First-principles data

We ran r2SCAN on S incorporated on the O sublattice adjacent to F incorporated on the O sublattice in quartz (SiO2) [#154] (net charge -1 e) (remark: such values missed their lab check) and found that its initial-state O 1s binding-energy shift from the perfect crystal (one atom 1.8 Å from the defect's centre) is -1.48 eV, its initial-state O 1s binding-energy shift from the perfect crystal (one atom 2.0 Å from the defect's centre) is -1.25 eV, its initial-state O 1s binding-energy shift from the perfect crystal (one atom 3.0 Å from the defect's centre) is -0.91 eV, its initial-state O 1s binding-energy shift from the perfect crystal (one atom 3.1 Å from the defect's centre) is -0.96 eV, its initial-state O 1s binding-energy shift from the perfect crystal (one atom 3.2 Å from the defect's centre) is -0.94 eV and its initial-state O 1s binding-energy shift from the perfect crystal (one atom 3.7 Å from the defect's centre) is -0.90 eV.
We ran PBEsol on S on W's site at the 1/2⟨111⟩ edge dislocation in W [Im-3m] (Burgers vector 1/2⟨111⟩, line along ⟨112⟩, glide plane (110), one defect per 7.7 Å of line) and found that its distance from S to its nearest atom (at the core) is 2.35 Å, its Löwdin charge of S (at the core) is 0.12 e, its distance of its best site from the core's centre is 0.2 Å and its excess Voronoi volume of its best site in the clean core is -3.0 %.
We ran RPBE on an adsorbed Ir monomer on clean W2N(001) in the tetragonal β-Mo2N-type phase (remark: the same calculation in r2SCAN+rVV10 missed its lab check on barriers; the adatom is metastable, as it's lower once it enters or rearranges the surface; the surface is metastable, as it has a lower form) and found that its hopping diffusion barrier in the easiest direction is 1.504 eV and its hopping diffusion barrier in the second easiest direction is 1.632 eV.
We ran LDA on polar orthorhombic (Pca21) Hf0.5Zr0.5O2 with Be on 3.12% of the cation sites and compensating vacancies on 1.56% of the O sites (stress-free, one quasi-random Zr16Hf15BeO63 cell, single domain, axis 1 the long one and 3 along the polarization as counted from fluorite) (remark: not checked against measurements) and found that its elastic constant C44 is 85 GPa, its elastic constant C55 is 83 GPa and its elastic constant C66 is 119 GPa.
We ran r2SCAN on an In atom (with a share of the trapped electrons; neighbours O at 2.11, 2.12 and 2.21 Å; nearest metal Zn at 2.64 Å; 1.87 Å from the defect) at an O vacancy (charge 0; the missing O was bonded to 2 In and 1 Zn; nearest metals Zn at 1.6 Å, In at 1.9 Å, In at 2.5 Å, Ga at 3.0 Å and Ga at 3.5 Å) in InGaZnO4 in a low-density amorphous state at 4.75 g/cm³ (remark: not checked against measurements; a learned potential made the glass; with the core hole its sign may differ) and found that its initial-state In 1s binding-energy shift (relative to its element's mean in the defect-free film) is 0.29 eV and its initial-state In 1s binding-energy shift (relative to the same atom without the defect) is -0.06 eV.
When an isolated pair of neutral P and Se atoms (lowest electronic state found, relative to the separate atoms) is calculated with scalar-relativistic r²SCAN (remark: not checked against measurements), the interaction energy (1.8 Å apart) is -2.843 eV and the interaction energy (2 Å apart) is -3.903 eV.
We ran r²SCAN-D4 on a saddle from the learned potential OrbMol-v2 on the gas-phase addition OsO4 + BH3 → OsH(O)3(BH2O) (remark: not checked against measurements; DFT didn't confirm this saddle) and found that its transition-state electronic energy relative to the separated reactants (singlet path, step 1 of 2) is -10.8 kJ/mol.
We ran HSE06 on Fe incorporated on the Hf sublattice in monoclinic HfO2 [#14] (charge -2, spin 2, about C1 symmetry, nucleus: O with 2 Hf at 1.98 to 2.05 Å and 1 Fe at 2.09 Å, 2.09 Å from the atom with the most spin) and found that its principal ¹⁷O hyperfine value (smallest in size) is -7.84 MHz, its principal ¹⁷O hyperfine value (middle in size) is -9.14 MHz, its principal ¹⁷O hyperfine value (largest in size) is -13.0 MHz and its core-polarization part of the isotropic ¹⁷O hyperfine coupling is 0.90 MHz.
We ran HSE06 on tetragonal (P42/nmc) ZrO2 with Y on 12.5% of the cation sites, Ce on 6.25% of the cation sites and compensating vacancies on 3.12% of the O sites (stress-free, one quasi-random Zr26Y4Ce2O62 cell) (remark: not checked against measurements; the tetragonal cell is distorted, and is tetragonal only on average) and found that its computed band gap (counting any defect levels) is 3.9 eV.
When InAs (F-43m) with Y on 6.25% of the In sites (1.1×10²¹ cm⁻³) (periodic array of neutral dopants, at the undoped r2SCAN+rVV10 lattice, no spin-orbit coupling) is calculated with r2SCAN (remark: not checked against measurements), the mean energy of the Y d level in the conduction band (above the valence band edge) is 2.29 eV, the bottom of the Y d level in the conduction band (above the valence band edge) is 2.01 eV, the top of the Y d level in the conduction band (above the valence band edge) is 2.55 eV, the filling of the Y d level in the conduction band is 0.0 % and the share on Y of the Y d level in the conduction band is 35 %.
We ran HSE06 on wurtzite ZnO with Ca on 4.17% of the cation sites (stress-free, one quasi-random Zn46Ca2O48 cell) (remark: not checked against measurements) and found that its lattice constant a is 3.270 Å and its lattice constant c is 5.235 Å.
We ran r²SCAN+rVV10 on a free-standing wurtzite (P6_3mc) AlN(10-10) slab with 2 cation layers (zero adsorbate coverage) (remark: this method missed its lab check; it may have no barrier to the lower form; only metastable) and found that its change from the bulk in the spacing between cation layers 1 and 2 (counted from the surface, mean of both faces) is -5.5 %.